Computed values

[HSE06+SOC] phosphorus incorporated on the silicon site surrounded by 1 Ti, 3 Ge and 1 Si (plane 2, site 3) in sample 4 of Si₀.₅Ge₀.₅ contacted with amorphous Ti₀.₃₃(Si,Ge)0.67: segregation energy with respect to a bulk site = -0.59 eV, ΔΦ_Bn = -0.298 eV
[r2SCAN (our DFT code, unrelaxed, k points: 4)] B for Si in plane 3 (site 2, with 4 Si as neighbours) at a contact of amorphous Ti0.50Si0.50 on Si, sample 10: segregation energy with respect to a bulk site = -0.5 eV, ΔΦ_Bn = 0.537 eV
[r2SCAN (VASP, unrelaxed, k points: 4)] arsenic dopant replacing silicon at site 4 of atomic plane 3 (coordinated by 4 Si) at the interface between silicon and amorphous Ti₀.₅₀Si₀.₅₀, sample 14: segregation energy with respect to a bulk site = -0.65 eV, ΔΦ_Bn = -0.247 eV